formula, system, functional, remark, result
unsupported 6-cation-layer slab model of the rutile (P42/mnm) TiO₂ (110) surface, "2×1 cell, bare, doped with 2 Y for Ti and 1 O vacancy per 38 Å² cell, dopants in the second cation layer", r²SCAN+rVV10, not checked against measurements, effective coordination number averaged over Y sites 6.7; mean yttrium bond length ⟨d⟩ 2.301 angstrom; ⟨q_Bader⟩ of Y 2.24 e; minimum Y–Y separation 4.04 angstrom; d_min(Y–V_O) 1.04 angstrom; mean per-bond change in bond vector at large distances from the dopants 0.03 angstrom
"slab model of the tetragonal ZrO₂ (101) surface (P42/nmc, free-standing, 6 cation layers)", "indexed on a 3.6 × 3.6 × 5.2 Å cell, bare, doped with 1 Y for Zr and 1 interstitial H per 45 Å² cell, dopants in the middle layers", r²SCAN+rVV10, not checked against measurements; the doped film is only metastable, effective coordination number averaged over Y sites 7.8; mean yttrium bond length ⟨d⟩ 2.348 angstrom; ⟨q_Bader⟩ of Y 2.26 e; nearest Y–H separation 2.95 angstrom; mean per-bond change in bond vector at large distances from the dopants 0.12 angstrom